DFT results

* monoclinic Ga2O3, H_i-C_O complex, charge +3, on the O site with 3 Ga at 1.84 to 1.94 Å, atom: O with 1 C at 1.46 Å and 2 Ga at 1.93 to 2.14 Å, 1.5 Å from the defect: r2SCAN ΔSCF (remark: such values missed their lab check) core-level O 1s binding-energy shift (relative to the same site in the perfect crystal) 2.45 eV, core-level O 1s binding-energy shift (relative to the mean over O's sites in the perfect crystal) 2.23 eV, initial-state part of the O 1s shift (relative to the same site in the perfect crystal) 2.40 eV, final-state (screening) part of the O 1s shift (relative to the same site in the perfect crystal) 0.05 eV
* In-Ga-Zn oxide (amorphous, 3:2:1 metal atomic ratio), O atom (neighbours Ga at 1.80 Å (which has 4 O), In at 2.13 Å (6 O), In at 2.23 Å (5 O), Zn at 2.36 Å (4 O); 2.6 Å from the defect) at an O vacancy holding two H (charge 0; as two H on metals; the missing O was bonded to 2 In and 1 Zn; nearest metals In at 2.0 Å, Zn at 2.3 Å, In at 2.4 Å, Ga at 2.8 Å and Ga at 3.4 Å): HSE06 ΔSCF on r2SCAN geometries (remark: not checked against measurements; a learned potential made the glass) core-level O 1s binding-energy shift (relative to its element's mean in the defect-free film) 0.07 eV
* a-InGaZnO4 model prepared by cooling at 3 K/ps, O atom (of a hydroxyl; neighbours Zn at 2.05 Å (which has 5 O), Zn at 2.08 Å (5 O), In at 2.34 Å (5 O); H at 0.973 Å; 0.97 Å from the defect) at interstitial H (charge +1; as a hydroxyl; nearest metals Zn at 2.5 Å, Zn at 2.6 Å, In at 2.7 Å, Zn at 2.9 Å and Zn at 3.0 Å): r2SCAN ΔSCF (remark: a learned potential made the glass; without the cell's charged background, about 0.2 eV higher per unit of positive charge) core-level O 1s binding-energy shift (relative to its element's mean in the defect-free film) 1.46 eV
* a-ZrO2 between two TiN(001) contacts, O atom (bonded to 1 Ti at 2.07 Å and 3 Zr at 2.11 to 2.16 Å; 2.0 Å into the amorphous ZrO2 from the electrode's outer plane) in a stack: r2SCAN ΔSCF (remark: atoms' shifts narrowly missed their lab check; one small model of the interface; the stack has a lower, rebuilt form; the shift's zero is unsure by a few tenths of an eV) core-level O 1s binding-energy shift (relative to the mean line 3 to 5.5 Å from the metal in the amorphous ZrO2) 0.25 eV
* In-Ga-Zn oxide (amorphous, 2:1:1 metal atomic ratio), O atom (neighbours In at 2.05 Å (which has 4 O), Zn at 2.10 Å (5 O), In at 2.24 Å (6 O), In at 2.29 Å (6 O)), quenched, defect-free, sample ID 3: r2SCAN ΔSCF (remark: not checked against measurements; a learned potential made the glass) core-level O 1s binding-energy shift (relative to its element's mean in the defect-free film) -0.14 eV
* Al2O3 on InGa3Zn2O8 (both amorphous), O atom (bonded to 1 H at 0.99 Å, 1 Ga at 1.96 Å and 1 Zn at 2.21 Å; bonded to the added H; 4.0 Å into the amorphous InGa3Zn2O8 from the interface) at W on Ga's site with added H (charge +3; spin moment 1 μB; 2.7 Å into the amorphous InGa3Zn2O8 from the interface) in a stack: r2SCAN ΔSCF on HSE06 geometries (remark: atoms' shifts narrowly missed their lab check; one small model of the interface; the mean of any spin-split line; includes a wider rearrangement of the stack; a lower structure may be missing) core-level O 1s binding-energy shift (relative to the mean line inside the amorphous InGa3Zn2O8 without the defect) 1.74 eV
* hydroxylated (-111) surface of monoclinic HfO2 with 2.3 terminal and 2.3 bridging OH groups per nm², O atom (bonded to Mo) of intact adsorbed MoOCl4, surface coverage 0.76 nm⁻²: PBEsol ΔSCF on r2SCAN+rVV10 geometries (remark: not checked against measurements; partly dissociated, with a bond stretched by over 18%; a bond of the surface opens; less sure, as electrons probably drifted into a level that the hole pulls down) core-level O 1s binding-energy shift (relative to O bonded to Mo in gaseous MoOCl4) -2.43 eV
* Al2O3/SiO2 on Si(001), O atom (bonded to 2 Si at 1.60 to 1.67 Å with an angle of 139°; 3.3 Å from the defect's centre; 0.8 Å into the amorphous SiO2 from the Si/SiO2 interface at the channel's lower face) at a Si dangling bond (backed by three Si) (charge -1; 0.3 Å into the Si from the Si/SiO2 interface at the channel's lower face) in a stack: HSE06 ΔSCF (remark: atoms' shifts narrowly missed their lab check; one small model of the interface) core-level O 1s binding-energy shift (relative to the mean line inside the amorphous SiO2 on the channel's upper face without the defect) -1.60 eV
* α-cristobalite SiO2(101) with 4.9 single silanols per nm², O atom (in C9H23Al2O2; bonded to C and 2 Al; one of 2 alike) of the adsorbed product of the step O-SiMe3* + [AlMe2(OiPr)]2 → O-Al2Me3(OiPr)2* + SiMe4 (earlier: SiMe3(NMe2) binds at O-H and loses NMe2 as HNMe2), coverage 0.61 per nm²: PBEsol ΔSCF on r2SCAN+rVV10 geometries (remark: not checked against measurements; the product may have lower forms) core-level O 1s binding-energy shift (relative to O bonded to C and 2 Al in gaseous [AlMe2(OiPr)]2) 0.12 eV
* Ir(111)-(2×2) with 0.25 ML of O in fcc sites, O atom (bonded to C, and to Ir of the surface) of intact adsorbed CF3COOH, surface coverage 0.98 nm⁻²: PBEsol ΔSCF on r2SCAN+rVV10 geometries (remark: not checked against measurements; at best metastable, as a reacted form is lower; a bond of the surface opens) core-level O 1s binding-energy shift (relative to O bonded to C in gaseous CF3COOH, after adding the adsorbate-free surface's work function) -3.20 eV
* (2×2)-O/Ru(0001) (0.25 ML, hcp hollow), O atom (bonded to 2 H, and to Ru of the surface) of intact adsorbed H2O, surface coverage 0.99 nm⁻²: r2SCAN ΔSCF on r2SCAN+rVV10 geometries (remark: not checked against measurements) core-level O 1s binding-energy shift (relative to O bonded to 2 H in gaseous H2O, after adding the adsorbate-free surface's work function) -1.02 eV, initial-state part of the O 1s shift (relative to O bonded to 2 H in gaseous H2O, after adding the adsorbate-free surface's work function) 2.58 eV, final-state (screening) part of the O 1s shift (relative to O bonded to 2 H in gaseous H2O, after adding the adsorbate-free surface's work function) -3.60 eV
* amorphous indium gallium oxide with an atomic In:Ga ratio of 3:1, O atom (neighbours In at 2.07 Å (which has 6 O), In at 2.10 Å (6 O), In at 2.10 Å (5 O); 2.62 Å from the defect) at interstitial H (charge -1; as H on metal; nearest metals In at 1.8 Å, In at 2.1 Å, In at 3.1 Å, In at 3.5 Å and In at 3.7 Å): r2SCAN ΔSCF (remark: not checked against measurements; a learned potential made the glass; usually not the lowest form at this charge; without the cell's charged background, about 0.2 eV higher per unit of positive charge) core-level O 1s binding-energy shift (relative to its element's mean in the defect-free film) -0.75 eV
* amorphous indium gallium oxide with an atomic In:Ga ratio of 1:2, O atom (neighbours Ga at 1.82 Å (which has 4 O), Ga at 1.87 Å (5 O), Ga at 2.10 Å (5 O); 2.42 Å from the defect) at an O vacancy holding one H (charge -1; as H on metal; the missing O was bonded to 4 Ga; nearest metals Ga at 1.7 Å, Ga at 2.0 Å, Ga at 2.2 Å, Ga at 2.2 Å and Ga at 3.3 Å): r2SCAN ΔSCF (remark: not checked against measurements; a learned potential made the glass; it may ionize in a larger cell; metals trap two of the electrons, and in HSE06 such forms are almost never as stable as charge +1; without the cell's charged background, about 0.2 eV higher per unit of positive charge) core-level O 1s binding-energy shift (relative to its element's mean in the defect-free film) 0.05 eV
* amorphous In-Ga-Zn oxide (In:Ga:Zn = 1:3:2), O atom (neighbours Ga at 1.86 Å (which has 4 O), Ga at 1.88 Å (4 O), Ga at 1.88 Å (4 O); 2.98 Å from the defect) at an O vacancy holding one H (charge +1; as H on metal; the missing O was bonded to 1 In, 1 Ga and 1 Zn; nearest metals Zn at 1.8 Å, In at 2.2 Å, Ga at 2.7 Å, Zn at 3.3 Å and Zn at 3.7 Å): HSE06 ΔSCF on r2SCAN geometries (remark: not checked against measurements; a learned potential made the glass; without the cell's charged background, about 0.2 eV higher per unit of positive charge) core-level O 1s binding-energy shift (relative to its element's mean in the defect-free film) 1.18 eV
* Si4O5N2 layer on the (001) surface of silicon, O atom (bonded to 3 Si at 1.77 to 1.80 Å; 0.2 Å from the defect's centre; 3.6 Å into the amorphous Si4O5N2 from the interface) at an N vacancy (charge +1; 3.7 Å into the amorphous Si4O5N2 from the interface) in a stack: PBEsol ΔSCF on HSE06 geometries (remark: atoms' shifts narrowly missed their lab check; one small model of the interface; atoms move off their sites) core-level O 1s binding-energy shift (relative to the mean line inside the amorphous Si4O5N2 without the defect) 2.61 eV, initial-state part of the O 1s shift (relative to the mean line inside the amorphous Si4O5N2 without the defect) 3.02 eV, final-state (screening) part of the O 1s shift (relative to the mean line inside the amorphous Si4O5N2 without the defect) -0.41 eV
* HfO2 on SiO2 (both amorphous), O atom (bonded to 1 Si at 1.61 Å and 1 Ti at 1.88 Å with an angle of 140°; bonded to the added Ti; 0.2 Å into the amorphous SiO2 from the interface) at Ti on Hf's site (charge -1; spin moment 1 μB; at the interface) in a stack: PBEsol ΔSCF on HSE06 geometries (remark: atoms' shifts narrowly missed their lab check; one small model of the interface; the mean of any spin-split line; includes a wider rearrangement of the stack; includes this model's interface dipole) core-level O 1s binding-energy shift (relative to the mean line inside the amorphous HfO2 without the defect) 0.51 eV
* HfO2-on-SiO2 dielectric stack on the (110) surface of silicon, O atom (bonded to 2 Si at 1.64 Å with an angle of 129°; 3.0 Å from the defect's centre; 1.5 Å into the amorphous SiO2 from the Si/SiO2 interface at the channel's upper face) at a Si dangling bond (backed by three Si, a centre of the Pb family) (charge 0; spin moment 1 μB; 0.9 Å into the Si from the Si/SiO2 interface at the channel's upper face) in a stack: r2SCAN ΔSCF on HSE06 geometries (remark: atoms' shifts narrowly missed their lab check; one small model of the interface; the mean of any spin-split line) core-level O 1s binding-energy shift (relative to the same atom without the defect) 0.08 eV
* pristine NiAl (110) facet, O atom (in C5CrO5; bonded to Cr, and to 2 Al and Ni of the surface) of reacted Cr(CO)6 (split into C5CrO5 (on Al and Ni) and CO (on Ni)), surface coverage 1.08 nm⁻²: RPBE ΔSCF on r2SCAN+rVV10 geometries (remark: not checked against measurements; other products may be lower) core-level O 1s binding-energy shift (relative to O bonded to C in gaseous Cr(CO)6, after adding the adsorbate-free surface's work function) -5.01 eV
* amorphous indium zinc oxide with an atomic In:Zn ratio of 1:1, O atom (neighbours Zn at 1.93 Å (which has 4 O), Zn at 1.96 Å (4 O), Zn at 2.01 Å (4 O), In at 2.22 Å (6 O)), quenched, defect-free, sample ID 3: r2SCAN ΔSCF (remark: not checked against measurements; a learned potential made the glass) core-level O 1s binding-energy shift (relative to its element's mean in the defect-free film) -0.15 eV
* clean Si(100)-p(2×2) surface with asymmetric dimers, O atom (in C6H15O3Si; bonded to C and Si; one of 2 alike) of reacted Si(OEt)4 (split into C6H15O3Si (on Si) and C2H5O (on Si)), surface coverage 0.85 nm⁻²: HSE06 ΔSCF on r2SCAN+rVV10 geometries (remark: not checked against measurements; other products may be lower) core-level O 1s binding-energy shift (relative to O bonded to C and Si in gaseous Si(OEt)4) 0.25 eV
* c-In2O3, H_i-C_O complex, charge +1, atom: O with 1 C at 1.50 Å and 2 In at 2.19 to 2.21 Å, 1.5 Å from the defect: HSE06 ΔSCF on r2SCAN geometries (remark: such values missed their lab check) core-level O 1s binding-energy shift (relative to the perfect crystal) 1.29 eV
* hydroxylated w-ZnO(0001) with a bridging OH coverage of 5.6 nm⁻², O atom (in HOZn; bonded to H and Zn, and to Zn of the surface; accepting an H bond from O) of the adsorbed product of the step O-ZnEt* + H2O → O-Zn(OH)* + C2H6 (earlier: ZnEt2 binds at O-H and loses Et as C2H6), surface coverage 0.92 nm⁻²: HSE06 ΔSCF on r2SCAN+rVV10 geometries (remark: not checked against measurements; the slab has an unscreened polarization field; the product may have lower forms) core-level O 1s binding-energy shift (relative to O bonded to 2 H in gaseous H2O) -5.39 eV
* SiO2 on InGaZnO4 (both amorphous), O atom (bonded to 2 Si at 1.64 to 1.66 Å and 1 In at 2.43 Å; 5.4 Å from the defect's centre; 3.0 Å into the amorphous SiO2 from the interface) at an O vacancy (charge 0; 1.3 Å into the amorphous InGaZnO4 from the interface) in a stack: r2SCAN ΔSCF on HSE06 geometries (remark: atoms' shifts narrowly missed their lab check; one small model of the interface; includes a wider rearrangement of the stack; includes this model's interface dipole) core-level O 1s binding-energy shift (relative to the mean line inside the amorphous InGaZnO4 without the defect) 1.99 eV
* amorphous In-Ga-Zn oxide (In:Ga:Zn = 1:1:4), O atom (neighbours Zn at 1.93 Å (which has 4 O), Zn at 1.97 Å (4 O), In at 2.04 Å (5 O); 2.77 Å from the defect) at interstitial H (charge -1; as H on metal; nearest metals Zn at 1.6 Å, Zn at 2.0 Å, Zn at 2.5 Å, Zn at 2.7 Å and Zn at 3.1 Å): HSE06 ΔSCF on r2SCAN geometries (remark: not checked against measurements; a learned potential made the glass; usually not the lowest form at this charge; without the cell's charged background, about 0.2 eV higher per unit of positive charge) core-level O 1s binding-energy shift (relative to its element's mean in the defect-free film) -0.83 eV
* amorphous gallium zinc oxide with an atomic Ga:Zn ratio of 5:1, O atom (neighbours Ga at 1.81 Å (which has 4 O), Ga at 1.86 Å (5 O), Ga at 2.29 Å (4 O); 2.44 Å from the defect) at interstitial H (charge -1; as H on metal; nearest metals Zn at 1.7 Å, Ga at 1.7 Å, Zn at 3.1 Å, Ga at 3.2 Å and Zn at 3.2 Å): HSE06 ΔSCF on r2SCAN geometries (remark: not checked against measurements; a learned potential made the glass; usually not the lowest form at this charge; includes a lasting rearrangement of the glass; without the cell's charged background, about 0.2 eV higher per unit of positive charge) core-level O 1s binding-energy shift (relative to its element's mean in the defect-free film) -0.56 eV
* amorphous Al2O3 on amorphous InGaZn4O7, O atom (bonded to 2 Al at 1.73 to 1.78 Å and 1 Zn at 2.10 Å; 2.6 Å from the defect's centre; 0.2 Å into the amorphous InGaZn4O7 from the interface) at C on O's site with added H (charge -1; 1.6 Å into the amorphous InGaZn4O7 from the interface) in a stack: HSE06 ΔSCF (remark: atoms' shifts narrowly missed their lab check; one small model of the interface; a lower structure may be missing) core-level O 1s binding-energy shift (relative to the mean line inside the amorphous InGaZn4O7 without the defect) -0.36 eV
* Mo(110)-(2×1)-O (θ = 1/2, 3-fold hollow sites), O atom (bonded to C, and to 3 Mo of the surface) of intact adsorbed hexafluoroacetylacetone (enol), surface coverage 0.89 nm⁻²: RPBE ΔSCF on r2SCAN+rVV10 geometries (remark: not checked against measurements; at best metastable, as a reacted form is lower) core-level O 1s binding-energy shift (relative to O bonded to C in gaseous Hhfac, after adding the adsorbate-free surface's work function) -1.61 eV
* (10-10)-oriented AlN whose outermost Al atoms each carry one NH2 and whose outermost N atoms each carry one H, O atom (in C4H10AlO; bonded to C and Al; accepting 2 H bonds from N) of the adsorbed product of the step N-H* + AlMe2(OiPr) → N-AlMe(OiPr)* + CH4, surface coverage 1.08 nm⁻²: PBEsol ΔSCF on r2SCAN+rVV10 geometries (remark: not checked against measurements; the product may have lower forms) core-level O 1s binding-energy shift (relative to O bonded to C and Al in gaseous AlMe2(OiPr)) -1.54 eV
* SiO2/4H-SiC (polar faces), O atom (bonded to 2 Si at 1.61 to 1.62 Å with an angle of 165°; 2.9 Å from the defect's centre; 2.5 Å into the amorphous SiO2 from the interface at the Si face (0001) of 4H-SiC) at a Si dangling bond (backed by three C) with added F (charge 0; 0.1 Å into the 4H-SiC from the interface at the Si face (0001) of 4H-SiC) in a stack: PBEsol ΔSCF on HSE06 geometries (remark: atoms' shifts narrowly missed their lab check; one small model of the interface) core-level O 1s binding-energy shift (relative to the mean line inside the amorphous SiO2 without the defect) -0.32 eV, initial-state part of the O 1s shift (relative to the mean line inside the amorphous SiO2 without the defect) -0.16 eV, final-state (screening) part of the O 1s shift (relative to the mean line inside the amorphous SiO2 without the defect) -0.16 eV
* alpha-Al2O3 in R-3c, Nb on Al's site, charge +2, atom: O with 1 Nb at 1.89 Å and 3 Al at 1.90 to 2.08 Å, 1.9 Å from the defect: HSE06 ΔSCF on r2SCAN geometries (remark: such values missed their lab check) core-level O 1s binding-energy shift (relative to the perfect crystal) 1.55 eV
* amorphous HfO2 between TiN(001) electrodes with 5.2 more O per nm², O atom (bonded to 1 Ti at 1.96 Å and 2 Hf at 2.09 to 2.24 Å; 2.3 Å from the defect's centre; 2.1 Å into the amorphous HfO2 from the electrode's outer plane) at an O vacancy (2.1 Å into the amorphous HfO2 from the electrode's outer plane) in a stack: LAK ΔSCF on r2SCAN geometries (remark: atoms' shifts narrowly missed their lab check; one small model of the interface; the stack has a lower, rebuilt form; the shift's zero is unsure by a few tenths of an eV) core-level O 1s binding-energy shift (relative to the mean line 3 to 5.5 Å from the metal in the amorphous HfO2 without the defect) 0.60 eV
* In-Ga-Zn oxide (amorphous, 3:1:1 metal atomic ratio), O atom (neighbours In at 2.05 Å (which has 5 O), In at 2.25 Å (5 O), In at 2.27 Å (5 O), In at 2.32 Å (6 O)), quenched, defect-free, sample ID 1: LAK ΔSCF on r2SCAN geometries (remark: not checked against measurements; a learned potential made the glass) core-level O 1s binding-energy shift (relative to its element's mean in the defect-free film) -0.01 eV